Within r²SCAN+SOC, rhombohedral Ir3MgSi7 in R-3c (r2SCAN-optimized geometry) is found to have a mean Fermi velocity of 4.00 ×10⁵ m/s.

hexagonal B2Ni7Y3 in P63/mmc (r2SCAN-optimized geometry) was studied in hybrid DFT (HSE06), where its mean Fermi velocity equals 3.59 ×10⁵ m/s.